Simulation summary

calcium chloride in Fm-3m, No. 225 by r2SCAN, of the electrons alone, at long wavelengths -> refractive index 1.723, birefringence 0.000 [experiment: CaCl2 (hydrophilite, Pnnm): refractive index 1.605 (at 589 nm)]
AlP3O9 in P21/c by r2SCAN, of the electrons alone, at long wavelengths -> refractive index 1.433, birefringence 0.009 [experiment: AlP3O9 (amorphous): refractive index 1.531 (at 546.06 nm, melt-quenched glass)]
magnesium cyanamide in R-3m, No. 166 by r2SCAN, of the electrons alone -> refractive index 1.794, birefringence 0.508
Pb3 S4 Sr1 in Pm-3m, No. 221 by r2SCAN, of the electrons alone -> refractive index 3.382, birefringence 0.000
Ac1 Br6 Cs2 Li1 in Fm-3m, No. 225 by r2SCAN, of the electrons alone -> refractive index 1.732, birefringence 0.000
BaTiO3 in P41 by r2SCAN, of the electrons alone, at long wavelengths -> refractive index 2.298, birefringence 0.050 [experiment: BaTiO3 (P4mm): refractive index 2.365 (at 546 nm), size of the birefringence 0.097 (single crystal, at 450 nm)]
Bi3 I1 O4 in P4/mmm, No. 123 by r2SCAN, of the electrons alone -> refractive index 2.578, birefringence 0.182
HfMoO4(TeO3) in P3 by r2SCAN, of the electrons alone -> refractive index 1.816, birefringence 0.122
iron phosphate in C222, No. 21 by PBEsol+U, of the electrons alone, at long wavelengths -> refractive index 1.529, birefringence 0.074 [experiment: FePO4 (phase not stated): refractive index 1.75 (at 589 nm, middle principal value)]
Ga1 Li1 O6 Si2 in Cc, No. 9 by r2SCAN, of the electrons alone -> refractive index 1.406, birefringence 0.027
Fe1 Li2 O3 in Cc, No. 9 by PBEsol+U, of the electrons alone, at long wavelengths -> refractive index 3.440, birefringence 1.274
Th(SeO3)2 in C2/c by r2SCAN, of the electrons alone, at long wavelengths -> refractive index 1.902, birefringence 0.212
cadmium hexafluorozirconate in R-3, No. 148 by r2SCAN+U, of the electrons alone -> refractive index 1.459, birefringence 0.009
Rb2 Se4 Te1 in C2/m, No. 12 by r2SCAN, of the electrons alone, at long wavelengths -> refractive index 2.671, birefringence 0.561
C2 La1 Li1 N4 in I4/mcm, No. 140 by r2SCAN, of the electrons alone -> refractive index 2.035, birefringence 0.578
orthorhombic perovskite strontium hafnate in Pnma, No. 62 by r2SCAN, of the electrons alone -> refractive index 2.020, birefringence 0.009